r²SCAN predicts that CoCuSn2 [#187] has a formation energy per atom of 0.09 eV per atom.
MACE-MPA-0 (machine-learned potential) predicts that NaLiTiTeO6 [#146] has a formation energy per atom of -2.13 eV per atom.